The Mössbauer hyperfine parameters of 119Sn in YNiSn3 (Pbcm) was studied in r2SCAN, where its average isomer shift relative to CaSnO3 or SnO2 equals 2.09 mm/s.
The Mössbauer hyperfine parameters of 119Sn in Ba2Ir3InSn4 (P-4m2) was studied in r2SCAN, where its average isomer shift relative to CaSnO3 or SnO2 equals 1.77 mm/s.
Within r2SCAN, the Mössbauer hyperfine parameters of 119Sn in CaMg3Sn2 (C2/m) is found to have an average isomer shift relative to CaSnO3 or SnO2 of 1.91 mm/s.
Within r2SCAN, the Mössbauer hyperfine parameters of 119Sn in CaNb6Sn6 (P6/mmm) is found to have an average isomer shift relative to CaSnO3 or SnO2 of 1.83 mm/s.
Within r2SCAN, the Mössbauer hyperfine parameters of 119Sn in In12GaSn3 (P4/mmm) is found to have an average isomer shift relative to CaSnO3 or SnO2 of 2.79 mm/s.
The 119Sn Mössbauer spectrum of La4IrSn8 (Pmm2) was studied in r2SCAN, where its average isomer shift relative to CaSnO3 or SnO2 equals 2.11 mm/s.
Within r2SCAN, the Mössbauer hyperfine parameters of 119Sn in ordered Ba0.75Sr0.25Sn3 (Pmm2) is found to have an average isomer shift relative to CaSnO3 or SnO2 of 2.48 mm/s.
The Mössbauer hyperfine parameters of 119Sn in Sr2CaPt4Sn3 (P-4m2) was studied in r2SCAN, where its average isomer shift relative to CaSnO3 or SnO2 equals 1.66 mm/s.